HSE06 predicts that aluminum arsenite [R-3] has a calculated Eg (direct) of 5.86 eV.
HSE06 gives LiCaAs [Pnma] a calculated Eg (direct) of 1.84 eV.
HSE06 gives Ba2GaGeP [P2_1/m] a calculated Eg (direct) of 0.66 eV and a bandgap calculated with spin–orbit coupling (SOC) of 0.38 eV.
HSE06 gives PbSb2O6-type SrSb2O6 [P-31m] a calculated Eg (direct) of 5.11 eV.
HSE06 gives Ba2MgGe2O7 [P-42_1m] a calculated Eg (direct) of 5.69 eV.
HSE06 gives SrMo2O4(AsO4)2 [P2_1/c] a calculated Eg (direct) of 4.54 eV, a D_calc of 4.28 g/cm3 and an energy relative to competing phases of 21 meV/atom.
HSE06 gives Mg2InSbN4 [Pmn2_1] a calculated Eg (direct) of 2.24 eV and a bandgap calculated with spin–orbit coupling (SOC) of 2.24 eV.
HSE06+D3 gives CsTaB2O6 [Pmn2_1] a calculated Eg (direct) of 5.33 eV, a bandgap calculated with spin–orbit coupling (SOC) of 5.01 eV, a D_calc of 5.01 g/cm3 and an energy relative to competing phases of -5 meV/atom.
HSE06 predicts that NaScS2 [R-3m] has a calculated Eg (direct) of 3.68 eV.
r2SCAN gives InOsO4 [P2/c] a calculated Eg (direct) of 0.96 eV.
HSE06 gives Ca2TiO4 [Pbam] a calculated Eg (direct) of 4.34 eV.
HSE06 gives Li2ZnF4 [P4_122] a calculated Eg (direct) of 7.74 eV.
HSE06 gives CsClF2 [R-3m] a calculated Eg (direct) of 5.53 eV.
HSE06 predicts that BaAg2Te2 [Pnma] has a calculated Eg (direct) of 1.45 eV and a bandgap calculated with spin–orbit coupling (SOC) of 1.28 eV.
PBEsol gives YCuOSe [P4/nmm] a calculated Eg (direct) of 1.32 eV. As measured, it has an optical gap of 2.58 eV (polycrystal, bulk).
HSE06 predicts that C4H10N2S [P2_1/c] has a calculated Eg (direct) of 4.57 eV.
HSE06 predicts that Al7RuW12O48 [P1] has a calculated Eg (direct) of 2.19 eV.
HSE06 predicts that Ga2SiS [I-42d] has a calculated Eg (direct) of 2.26 eV and a bandgap calculated with spin–orbit coupling (SOC) of 2.10 eV.
HSE06 gives apatite-type Ba5V3O12F a calculated Eg (direct) of 5.71 eV.
HSE06 gives HgCd3As2Br2 [Pmma] a calculated Eg (direct) of 1.78 eV and a bandgap calculated with spin–orbit coupling (SOC) of 1.78 eV.
HSE06+D3 gives Y2SiCl2 [R-3m] a calculated Eg (direct) of 0.81 eV, a bandgap calculated with spin–orbit coupling (SOC) of 0.26 eV, a D_calc of 3.65 g/cm3 and an energy relative to competing phases of 18 meV/atom.
HSE06 predicts that Tl2MgSnSe4 [I-42m] has a calculated Eg (direct) of 1.07 eV.
HSE06+D3 gives Ge(CH5PO3N2)3(HPO3)(NH2)2 [P1] a calculated Eg (direct) of 5.09 eV, a bandgap calculated with spin–orbit coupling (SOC) of 5.08 eV, a D_calc of 1.98 g/cm3 and an energy relative to competing phases of 133 meV/atom.
HSE06 gives Cu2CdSnTe2S2 [C2] a calculated Eg (direct) of 0.91 eV and a bandgap calculated with spin–orbit coupling (SOC) of 0.80 eV.
HSE06 predicts that MgZnSe2 [Pmn21] has a calculated Eg (direct) of 2.98 eV.
r2SCAN gives Sr3Cu2O5 [Immm] a calculated Eg (direct) of 1.22 eV.
r²SCANh predicts that CaAl2As2 [R-3m] has a calculated Eg (direct) of 1.88 eV, a D_calc of 3.49 g/cm3 and an energy relative to competing phases of 31 meV/atom.
HSE06 gives Gd3Sc2Al3O12 [P1] a calculated Eg (direct) of 6.29 eV.
HSE06 gives Cu2ZnSiSeS3 [Cm] a calculated Eg (direct) of 2.32 eV and a bandgap calculated with spin–orbit coupling (SOC) of 2.32 eV.
HSE06 gives Gd3CuO6 [Cmc2_1] a calculated Eg (direct) of 1.97 eV.
HSE06 predicts that TiSn3O8 [Immm] has a calculated Eg (direct) of 3.75 eV and a bandgap calculated with spin–orbit coupling (SOC) of 3.75 eV.
HSE06 predicts that Ba2TeF2 [I4/mmm] has a calculated Eg (direct) of 3.22 eV.